Computed values

[a mean-field microkinetic model on optB88-vdW//rev-vdW-DF2 (worse than guessing on published processes)] thermal ALD of NiSi on Ni/Si-terminated NiSi(010) (axes b < a < c) from NiCp2, then Si3H8, doses: 10 Pa for 2 s then 100 Pa for 10 s, with 5 s purges (remark: this model missed its lab check; growth from the precursor alone may be false; the model has no sink for the precursor's carbon, so any that stays limits growth; no growth of NiSi; that may be false, as this functional puts deposition too far uphill): net number of Ni atoms deposited per unit area per cycle at 100 °C = 0.029 atoms/nm², net number of Si atoms deposited per unit area per cycle at 100 °C = 0.058 atoms/nm²
[a mean-field microkinetic model on r2SCAN+rVV10//rev-vdW-DF2 (worse than guessing on published processes)] Ni(acac)2/N2H4 thermal ALD process for Ni on Ni(111), doses: 10 Pa for 2 s then 100 Pa for 10 s, with 5 s purges, acac: acetylacetonate (remark: this model missed its lab check; the model has no sink for the precursor's carbon, so any that stays limits growth; saturation is unsure, as dense layers rebuild the surface; no growth of Ni, with solid C favoured; that may be false, as this functional puts deposition too far uphill): net number of Ni atoms deposited per unit area per cycle at 100 °C = 0.00 atoms/nm², net number of Ni atoms deposited per unit area per cycle at 200 °C = 0.00 atoms/nm²
[a mean-field microkinetic model on optB88-vdW//rev-vdW-DF2 (worse than guessing on published processes)] three-step thermal ALD of NiSi2 with Ni(PF3)4, SiHCl3 and H2 pulses, in that order, on Si-terminated NiSi2(111), doses: 10 Pa for 2 s then 100 Pa for 10 s then 100 Pa for 10 s, with 5 s purges (remark: this model missed its lab check; some by-products' volatility is assumed; saturation is unsure, as dense layers rebuild the surface; no growth of NiSi2; that may be false, as this functional puts deposition too far uphill; not yet steady): net number of Ni atoms deposited per unit area per cycle at 200 °C = 0.00 atoms/nm², net number of Si atoms deposited per unit area per cycle at 200 °C = -0.015 atoms/nm²